isolated slab with 5 metal-atom layers built from bulk P21/c HfO₂ in the (111) orientation, adsorbate density 1 NH₃/49 Å² on each face by LDA on r2SCAN+rVV10 geometries (remark: not checked against measurements) → surface energy σ (mean of both faces, relative to the crystal and free NH3 at 0 K) 1.02 J/m2, energy with respect to the bulk monoclinic (P21/c) phase and isolated NH₃ at 0 K 308.2 meV per cation, adsorption energy per NH₃ relative to the bare film (negative if favorable) -1.904 eV
freestanding (001)-oriented ZrO₂ thin film 4 cation layers thick, cut from the ferroelectric orthorhombic Pca2_1 phase, P along c, adsorption of 1 OH⁻ on the P+ surface and 1 H⁺ on the P− surface per 27 Å² by one-shot HSE06 on r2SCAN+rVV10 orbitals and geometries (remark: not checked against measurements) → surface energy σ (mean of both faces, relative to the crystal and free H2O at 0 K) 1.16 J/m2, energy with respect to the bulk monoclinic (P21/c) phase and isolated H₂O at 0 K 545.0 meV per cation, polymorph energy of the bulk from which the slab was cut, measured from the monoclinic (P21/c) bulk 62.4 meV per cation